- LiBa₂N in P4₂/nmc: r2SCAN+rVV10 E_exf per unit area 55.2 meV Å⁻², E_exf 223 meV/atom, interlayer binding energy for an energetically more favourable stacking 56.9 meV Å⁻², monolayer DOS at EF 0.51 per eV per atom
- SnSeS in Pmn2₁: r2SCAN+rVV10 E_exf per unit area 16.4 meV Å⁻², E_exf 66 meV/atom, monolayer IP 6.49 eV
- Y6C2O in C2/m: r2SCAN+rVV10 E_exf per unit area 123.3 meV Å⁻², E_exf 451 meV/atom, interlayer binding energy for an energetically more favourable stacking 124.1 meV Å⁻², monolayer DOS at EF 0.45 per eV per atom, single-layer work function Φ 3.73 eV
- BiICl4 in C2/c: r2SCAN+rVV10 E_exf per unit area 8.7 meV Å⁻², E_exf 29 meV/atom, interlayer binding energy for an energetically more favourable stacking 10.9 meV Å⁻²
- Pb₂HgO₂Cl₂ in C2/m: r2SCAN+rVV10 E_exf per unit area 28.8 meV Å⁻², E_exf 94 meV/atom, monolayer IP 6.35 eV
- RhV₂S₆ in C2/m: r2SCAN+rVV10 E_exf per unit area 26.0 meV Å⁻², E_exf 77 meV/atom, monolayer DOS at EF 0.34 per eV per atom, single-layer work function Φ 6.00 eV, monolayer thickness t (top to bottom atomic plane) 3.51 Å
- GeAs in R3m: r2SCAN+rVV10 E_exf per unit area 17.5 meV Å⁻², E_exf 54 meV/atom, monolayer IP 5.65 eV, monolayer EA 4.08 eV
- MnPdTe₄ in P2/m: r2SCAN+rVV10 E_exf per unit area 29.8 meV Å⁻², E_exf 138 meV/atom, monolayer DOS at EF 0.48 per eV per atom, single-layer work function Φ 4.79 eV, net moment μ_net of the free-standing layer 2.97 μB per formula unit
- PdH2S4O14 in P21/c: r2SCAN+rVV10 E_exf per unit area 28.3 meV Å⁻², E_exf 42 meV/atom, exfoliation energy of the unrelaxed monolayer 45.3 meV Å⁻², monolayer IP 7.43 eV
- NiRh₂F₁₁ in Iba2: r2SCAN+U+rVV10 E_exf per unit area 12.4 meV Å⁻², E_exf 31 meV/atom, monolayer IP 8.86 eV, monolayer EA 8.72 eV, net moment μ_net of the free-standing layer 5 μB per formula unit
- LaYRu in I4mm: r2SCAN+rVV10 E_exf per unit area 94.5 meV Å⁻², E_exf 373 meV/atom, monolayer DOS at EF 0.71 per eV per atom, electrostatic potential step across the monolayer 0.09 eV, net moment μ_net of the free-standing layer 0.50 μB per formula unit
- AgAu₂GeS₄ in I222: r2SCAN+rVV10 E_exf per unit area 24.4 meV Å⁻², E_exf 120 meV/atom, single-layer work function Φ 6.05 eV, net moment μ_net of the free-standing layer 0.94 μB per formula unit, monolayer thickness t (top to bottom atomic plane) 2.76 Å
- Sr₆AuN in C2/m: r2SCAN+rVV10 E_exf per unit area 50.9 meV Å⁻², E_exf 317 meV/atom, monolayer DOS at EF 0.56 per eV per atom, single-layer work function Φ 2.81 eV, net moment μ_net of the free-standing layer 1.08 μB per formula unit
- GdYBr₆ in C2: r2SCAN+rVV10 E_exf per unit area 10.0 meV Å⁻², E_exf 55 meV/atom, monolayer IP 7.88 eV, monolayer EA 4.21 eV
- Hf2CBrCl in P3m1: r2SCAN+rVV10 E_exf per unit area 18.9 meV Å⁻², E_exf 38 meV/atom, monolayer DOS at EF 0.22 per eV per atom, monolayer band overlap 0.53 eV, electrostatic potential step across the monolayer 0.25 eV
- CoPt₃Te₈ in C2/m: r2SCAN+rVV10 E_exf per unit area 33.7 meV Å⁻², E_exf 154 meV/atom, interlayer binding energy for an energetically more favourable stacking 34.0 meV Å⁻², monolayer DOS at EF 0.21 per eV per atom, single-layer work function Φ 5.00 eV
- V₃IBr₇ in Cm: r2SCAN+U+rVV10 E_exf per unit area 12.9 meV Å⁻², E_exf 58 meV/atom, electrostatic potential step across the monolayer 0.18 eV, net moment μ_net of the free-standing layer 7 μB per formula unit
- BaSn2O3 in C2/m: r2SCAN+rVV10 E_exf per unit area 24.2 meV Å⁻², E_exf 61 meV/atom, exfoliation energy of the unrelaxed monolayer 31.1 meV Å⁻²
- YAlS3 in Ama2: r2SCAN+rVV10 E_exf per unit area 10.2 meV Å⁻², E_exf 25 meV/atom, interlayer binding energy for an energetically more favourable stacking 14.4 meV Å⁻², monolayer IP 7.31 eV, monolayer EA 4.39 eV
- La₂FeSi in R3m: r2SCAN+rVV10 E_exf per unit area 65.6 meV Å⁻², E_exf 242 meV/atom, monolayer DOS at EF 0.81 per eV per atom, single-layer work function Φ 3.08 eV, net moment μ_net of the free-standing layer 0.75 μB per formula unit
- Ca4InN in Cmcm: r2SCAN+rVV10 E_exf per unit area 62.4 meV Å⁻², E_exf 184 meV/atom, interlayer binding energy for an energetically more favourable stacking 62.8 meV Å⁻², monolayer DOS at EF 0.53 per eV per atom, single-layer work function Φ 2.82 eV
- Ni2Te2BrCl in Pmm2: r2SCAN+rVV10 E_exf per unit area 20.5 meV Å⁻², E_exf 64 meV/atom, monolayer DOS at EF 0.34 per eV per atom, electrostatic potential step across the monolayer 0.51 eV, net moment μ_net of the free-standing layer 0.23 μB per formula unit
- NbVS₅ in P2₁/m: r2SCAN+rVV10 E_exf per unit area 23.8 meV Å⁻², E_exf 56 meV/atom, monolayer DOS at EF 0.23 per eV per atom, single-layer work function Φ 4.96 eV, net moment μ_net of the free-standing layer 1.44 μB per formula unit
- FeTa₂Se₅ in Cmcm: r2SCAN+rVV10 E_exf per unit area 20.3 meV Å⁻², E_exf 69 meV/atom, single-layer work function Φ 5.21 eV, monolayer thickness t (top to bottom atomic plane) 4.53 Å, layer-to-layer distance in the crystal 6.56 Å
- BaRe₂O₈ in P3̄m1: r2SCAN+rVV10 E_exf per unit area 24.9 meV Å⁻², E_exf 90 meV/atom, monolayer IP 8.96 eV
- Cu₂ZrTe₃ in P2₁/m: r2SCAN+rVV10 E_exf per unit area 18.4 meV Å⁻², E_exf 70 meV/atom, interlayer binding energy for an energetically more favourable stacking 19.5 meV Å⁻²
- Ba₆Pt₂Cu in C2/m: r2SCAN+rVV10 E_exf per unit area 31.1 meV Å⁻², E_exf 189 meV/atom, interlayer binding energy for an energetically more favourable stacking 31.6 meV Å⁻², monolayer DOS at EF 0.86 per eV per atom, single-layer work function Φ 2.62 eV
- NpHICl in R3m: r2SCAN+rVV10 E_exf per unit area 13.9 meV Å⁻², E_exf 48 meV/atom, electrostatic potential step across the monolayer 0.34 eV
- YAuGeTe₃ in Cmcm: r2SCAN+rVV10 E_exf per unit area 21.8 meV Å⁻², E_exf 84 meV/atom, monolayer IP 4.26 eV, monolayer EA 4.20 eV
- Cu₂PtBr₆ in R3̄: r2SCAN+rVV10 E_exf per unit area 17.6 meV Å⁻², E_exf 72 meV/atom, monolayer IP 6.07 eV
- PbTiO₃ in C2/m: r2SCAN+rVV10 E_exf per unit area 38.7 meV Å⁻², E_exf 75 meV/atom, exfoliation energy of the unrelaxed monolayer 50.7 meV Å⁻², monolayer IP 5.38 eV
- Na₂Ge(OH)₆ in R3̄: r2SCAN+rVV10 E_exf per unit area 27.3 meV Å⁻², E_exf 51 meV/atom, interlayer binding energy for an energetically more favourable stacking 29.6 meV Å⁻², monolayer IP 6.21 eV